First-principles data

| compound | system | theory | remark | TS energy relative to separated reactants [eV] | activation barrier from the adsorbed state [eV] |
|---|---|---|---|---|---|
| W(110) (clean surface) | reaction [C4H9S]* + SiH2(NEt2)2 → NEt2* + [C4H9S]SiH2(NEt2) (SiH2(NEt2)2 = bis(diethylamino)silane) at a full inhibitor layer of butanethiol (bound by BuSH → C4H9S* + ½ H2; 6.1 per nm²), lateral cell area: 1.48 nm² | r2SCAN+rVV10 | not checked against measurements; from a constrained structure, not a true saddle | 8.77 | 9.24 |